DFT results

step N₂H₄* + F* → NH₂NH* + HF* on Ru(0001) with a preadsorbed F coverage of 11.8 nm⁻², A = 1.02 nm²; harmonic transition-state theory on r2SCAN+rVV10//rev-vdW-DF2 (remark: the same calculation in rev-vdW-DF2 missed its lab check on clean surfaces' barriers); log10 k_fwd (s⁻¹ per site, unit coverages) at 200 °C 3.7; log10 k_fwd (s⁻¹ per site, unit coverages) at 300 °C 5.3; log10 k_fwd (s⁻¹ per site, unit coverages) at 400 °C 6.5
Ir(CH₂CHCH₂)₃* dissociation to Ir(CH₂CHCH₂)₂(CH₂CCH₂)* + H* on NH/Ir(111) with 3.7 NH species/nm², A = 1.61 nm²; harmonic transition-state theory on rev-vdW-DF2 (remark: this method missed its lab check on clean surfaces' barriers; the layer rearranges into a lower form than its reference; counts from the reactant's rearranged layer; the top may be too high, as its layer is in a higher form than the reactant's; the search may have missed a lower arrangement of the layer; the barrier may be too low, as DFT didn't follow the whole path; may be too fast, as any rise to the separated fragments isn't counted); log10 k_fwd (s⁻¹) at 200 °C 9.6; log10 k_fwd (s⁻¹) at 300 °C 10.0; log10 k_fwd (s⁻¹) at 400 °C 10.4
reaction MoHCp(CO)3* + O* → MoHCp(CO)2* + CO2* on Mo(110) precovered with 11.4 O per nm², A = 1.75 nm²; harmonic transition-state theory on rev-vdW-DF2 (remark: this method missed its lab check on clean surfaces' barriers; a bond is so stretched that an adsorbate may be little more than its pieces; it may split as it lands; the layer rearranges into a lower form than its reference; the layer has a lower arrangement that the search missed; the barrier may be far too high, as the path may not begin at the reactant's lowest pose; the layer rearranges into a higher form than its reference, and a lower one may exist; may be too fast, as any rise to the separated fragments isn't counted); log10 k_fwd (s⁻¹ per site, unit coverages) at 200 °C -16.8; log10 k_fwd (s⁻¹ per site, unit coverages) at 300 °C -11.6; log10 k_fwd (s⁻¹ per site, unit coverages) at 400 °C -7.9
splitting of the adsorbed acetylacetonate complex RhO(acac) into surface-bound Rh(acac) and O species on Rh(100), acac: acetylacetonate; harmonic transition-state theory on r2SCAN+rVV10//rev-vdW-DF2 (remark: the same calculation in rev-vdW-DF2 missed its lab check on barriers); log10 k_fwd (s⁻¹) at 200 °C 7.6; log10 k_fwd (s⁻¹) at 300 °C 8.5; log10 k_fwd (s⁻¹) at 400 °C 9.2; log10 of the reverse rate constant in s⁻¹ at 300 °C, per site at unit coverages 8.2